{"formula": "Os₂IrB₆", "sg": "No. 59", "xc": "r2SCAN meta-GGA", "atomic volume [Å³/atom]": 9.2}
{"formula": "Ru₂VIn", "sg": "No. 225", "xc": "r2SCAN+rVV10", "bulk modulus [GPa]": 239}
{"formula": "FeTe", "sg": "I-4m2", "xc": "HSE06 hybrid DFT", "calculated VBM–CBM gap [eV]": 2.19}
{"formula": "YSbS₃", "sg": "No. 62", "xc": "HSE06+D3", "calculated VBM–CBM gap [eV]": 1.73}
{"formula": "Ti₂W₃Al", "sg": "No. 166", "xc": "r2SCAN meta-GGA", "largest atomic magnetic moment [Bohr magnetons]": 0.28, "μ_0M_s [T]": 0.07, "absolute spin polarisation at the Fermi level [%]": 26, "min(E_non-FM) − E_FM [meV per magnetic atom]": 4}
{"formula": "Na₃In₅F₁₂", "sg": "No. 204", "case": "wavelength: 633, thickness: 10", "xc": "r2SCAN+rVV10, from the optical spectrum", "free-carrier plasma frequency ω_p [eV]": 2.43}
{"formula": "orthorhombic BeSiN₂", "sg": "No. 33", "xc": "HSE06 hybrid DFT", "ΔH_f [eV/atom]": -1.31}
{"formula": "ordered Mg₀.₂Zn₀.₈S", "sg": "No. 36", "xc": "Boltzmann equation in r2SCAN+rVV10", "relative coherence contribution to the lattice thermal conductivity at 300 K (BTE, r2SCAN) [%]": 1.61, "ratio of κ_L in the most conductive direction to that in the least conductive at 300 K (Boltzmann transport, r²SCAN)": 1.32, "300 K lattice thermal conductivity (LTC) in the lowest-κ direction from r2SCAN Boltzmann transport calculations [W/(m K)]": 14.32, "mean ratio of phonon line width to phonon frequency at 300 K (DFT-BTE, r2SCAN) [%]": 1.43, "r²SCAN+rVV10 κ_l,avg at T = 300 K [W/(m K)]": 16.8}
{"formula": "Ta4OsSi3", "sg": "I4/mcm", "xc": "r2SCAN meta-GGA", "hardening of the highest Raman-active phonon for 1% linear compression [cm⁻¹]": 23.7}
{"formula": "Rh₂Zr₂O₇", "sg": "No. 227", "xc": "r2SCAN meta-GGA", "ΔH_f [eV/atom]": -2.37}
{"formula": "ordered In₀.₅Al₁.₅O₃", "sg": "No. 33", "xc": "HSE06 hybrid DFT", "calculated VBM–CBM gap [eV]": 5.18}
{"formula": "MgInS₂(110) slab", "sg": "No. 227", "xc": "r2SCAN meta-GGA", "remark": "perhaps lowered by a distortion", "specific surface energy [J m-2]": 0.17}
{"formula": "Hg₂GeTe₄", "sg": "No. 82", "case": "start: r²SCAN, carriers: electrons", "xc": "G₀W₀@r2SCAN, with spin-orbit coupling where it matters, averaged at 300 K, over all directions", "mean effective mass of conduction electrons from one-shot GW [m₀]": 0.09}
{"formula": "monoclinic SrNb₂O₆(101̄) slab", "xc": "r2SCAN meta-GGA", "specific surface energy [J m-2]": 1.02}
{"formula": "CaBi₂", "sg": "No. 141", "xc": "r2SCAN+rVV10", "calculated VBM–CBM gap [eV]": 0.00, "observed": "CaBi2 (Cmcm): band gap 0 eV (a metal, no gap)"}
{"formula": "Ac₂ScAlO₆", "sg": "No. 12", "xc": "r2SCAN meta-GGA", "density [g/cm³]": 8.20, "decomposition energy (negative if stable) [meV/atom]": 3, "cohesive energy E_c [eV/atom]": 6.88}
{"formula": "HgZnSi2As3P", "sg": "P1", "xc": "r2SCANh", "magnetization M [μB/atom]": 0.00}
{"formula": "Th5Sn3B", "sg": "P63/mcm", "case": "spin-orbit: if heavy", "xc": "the bands' velocities (r2SCAN, with PBEsol's spin-orbit correction)", "r²SCAN intraband plasma frequency with spin-orbit coupling correction, if any [eV]": 2.19}
{"formula": "Cr4C3N", "sg": "Fmm2", "case": "(110) surface, no spin", "xc": "r2SCAN meta-GGA", "work function [eV]": 4.17}
{"formula": "ordered Mg₀.₅Zn₀.₅SiP₂", "sg": "No. 4", "xc": "an optimally tuned hybrid with spin-orbit coupling", "calculated VBM–CBM gap [eV]": 2.39}
{"formula": "Mo₂RuAl₄B₂", "sg": "No. 59", "xc": "phonons alone in PBEsol, at 300 K", "electron mean free path at 300 K [nm]": 11.1}
{"formula": "CdZn₂TeIBr₃", "sg": "No. 156", "xc": "HSE06 hybrid DFT", "remark": "without spin-orbit coupling", "calculated VBM–CBM gap [eV]": 0.00}
{"formula": "NaZr₂N₃", "sg": "No. 164", "xc": "HSE06 hybrid DFT", "atomic volume [Å³/atom]": 12.8}
{"formula": "CaInSn", "sg": "P63mc", "case": "(11-22) surface", "xc": "r2SCAN meta-GGA", "specific surface energy [J m-2]": 0.59}